Calculated properties

Compound & System & Method & net Bader charge of the reacting Mo atom at the saddle point [e] & net Bader charge of the reacting Ti atom at the saddle point [e] & net Bader charge of the reacting Cl atom at the saddle point [e] \\
\hline
clean Mo(110) & reaction TiCl3* → TiCl2* + Cl* (further dissociation; following TiCl4 → TiCl3* + Cl*; the grafted Ti is bonded to three Mo of the surface), in-plane supercell area 1.12 nm² & r2SCAN+rVV10 & 0.08 & 1.28 & -0.69 \\